Mn2AlGe in I4mm; HSE12s; lowest optical-branch frequency at the BZ center (negative for an imaginary mode): 117.4 cm^-1
Ti2PdPtZn2In2 in P-4m2; HISS; lowest optical-branch frequency at the BZ center (negative for an imaginary mode): -32.19 cm^-1
Sr2PtSe in R-3m; PBEsol; lowest optical-branch frequency at the BZ center (negative for an imaginary mode): 79.74 cm^-1
BiGd₂O₂ in I4/mmm, no. 139, +1% uniaxial strain parallel to [001]; PBEsol; lowest optical-branch frequency at the BZ center (negative for an imaginary mode): 55.86 cm^-1
AgCNSe in Pnnm, no. 58; PET-OMat-S (machine-learned potential); lowest optical-branch frequency at the BZ center (negative for an imaginary mode): 18.22 cm^-1
HfTa₅Ti₂ in I4/mmm, no. 139; PBEsol; lowest optical-branch frequency at the BZ center (negative for an imaginary mode): -36.27 cm^-1
Cd4Zn3S6Se in R3m, +1% biaxial strain in the (0001) plane; HSE06; lowest optical-branch frequency at the BZ center (negative for an imaginary mode): 26.00 cm^-1
CdPb₅S₆ in C2/m, no. 12; PBEsol; lowest optical-branch frequency at the BZ center (negative for an imaginary mode): 47.93 cm^-1
Au₂F₅OP in Imm2, no. 44, constrained to the Ag₂POF₅ lattice; r2SCAN; lowest optical-branch frequency at the BZ center (negative for an imaginary mode): -94.65 cm^-1
AsNbP in C2/m, no. 12; r2SCAN; lowest optical-branch frequency at the BZ center (negative for an imaginary mode): 145.0 cm^-1
Cl₆Li₂RbY in R3̄, no. 148, under +5.4% shear between [0001] and [11̄00]; r2SCAN; lowest optical-branch frequency at the BZ center (negative for an imaginary mode): 38.27 cm^-1
CaO₈Sc₄Sr in F4̄3m, no. 216; PET-OMat-S (machine-learned potential); lowest optical-branch frequency at the BZ center (negative for an imaginary mode): 131.1 cm^-1
AuCsF₆Zr in C2, no. 5; r2SCAN; lowest optical-branch frequency at the BZ center (negative for an imaginary mode): -146.7 cm^-1; average high-frequency dielectric constant: 2.180; n_∞ (orientational average): 1.476
CaCuMnGe2 in I-4m2; PBEsol; lowest optical-branch frequency at the BZ center (negative for an imaginary mode): 94.59 cm^-1
ZrZnGa2 in P4/mmm, at 1.5 GPa; HISS; lowest optical-branch frequency at the BZ center (negative for an imaginary mode): 132.4 cm^-1
AlAu in P2₁3, no. 198; EAM (force field); lowest optical-branch frequency at the BZ center (negative for an imaginary mode): 28.15 cm^-1
MgO₄Rb₂Si in I4̄2m, no. 121; r2SCAN; lowest optical-branch frequency at the BZ center (negative for an imaginary mode): -53.31 cm^-1
InGa3BAs5 in R3m; r2SCAN; lowest optical-branch frequency at the BZ center (negative for an imaginary mode): 39.59 cm^-1
AlCuLiSc in F4̄3m, no. 216; PBEsol; lowest optical-branch frequency at the BZ center (negative for an imaginary mode): 196.7 cm^-1
CdPb₄Se₄Te in I4/m, no. 87; r2SCAN; lowest optical-branch frequency at the BZ center (negative for an imaginary mode): 27.69 cm^-1
TiAlO3 in R-3; MACE-MPA-0 (machine-learned potential); lowest optical-branch frequency at the BZ center (negative for an imaginary mode): 177.8 cm^-1
Ca₃NSb in P6₃/mmc, no. 194; LDA; lowest optical-branch frequency at the BZ center (negative for an imaginary mode): 63.29 cm^-1
D022 Pd₃V, under +1.5% shear between [100] and [001]; SevenNet-l3i5 (machine-learned potential); lowest optical-branch frequency at the BZ center (negative for an imaginary mode): 116.7 cm^-1
IrAl5 in Pmmm, +2.4% biaxial strain in the (010) plane; r2SCAN; lowest optical-branch frequency at the BZ center (negative for an imaginary mode): 114.5 cm^-1